DFT results

- Fm-3m ScSb (100)/P63/mmc CuAlO2 (10-10): r2SCAN+rVV10 with HSE06 band edges (remark: this method failed a lab check: a barrier's change between two metals on one substrate) electron barrier 0.960 eV, hole barrier 2.54 eV
- Pm-3m YPd3(111) on R-3m RbLuO2(0001): r2SCAN+rVV10 with HSE06 band edges (remark: this method failed a lab check: a barrier's change between two metals on one substrate) electron barrier 4.41 eV, hole barrier 0.757 eV
- Pm-3m LaPb3 (110)/Cmc21 BaZnF4 (010): r2SCAN+rVV10 with HSE06 band edges (remark: this method failed a lab check: a barrier's change between two metals on one substrate) electron barrier 0.323 eV, hole barrier 6.84 eV
- Cr deposited on In2AsP (110): r2SCAN with HSE06 band edges (remark: this method failed a lab check: a barrier's change between two contacts on one III–V crystal; this method failed a lab check: a barrier's change between two nitrides or other such compounds on Si or Ge) electron barrier -0.153 eV, hole barrier 0.904 eV
- Im-3m K(110) on C2/c Y2SiO5(20-1): r2SCAN+rVV10 with HSE06 band edges (remark: this method failed a lab check: a barrier's change between two metals on one substrate) electron barrier 1.58 eV, hole barrier 4.98 eV
- Fm-3m Ag (111)/C2/c CaAl4O7 (11-1): r2SCAN+rVV10 with HSE06 band edges (remark: this method failed a lab check: a barrier's change between two metals on one substrate) electron barrier 2.95 eV, hole barrier 2.93 eV
- P63/mmc Cd (10-10)/P6322 CaTa4O11 (11-20), lattice match 3: r2SCAN+rVV10 with HSE06 band edges (remark: this method failed a lab check: a barrier's change between two metals on one substrate) electron barrier 1.11 eV, hole barrier 3.84 eV
- R3m NiS (02-21)/I-42d AgAlTe2 (101): r2SCAN+rVV10 with HSE06 band edges (remark: this method failed a lab check: a barrier's change between two metals on one substrate) electron barrier 1.46 eV, hole barrier 0.502 eV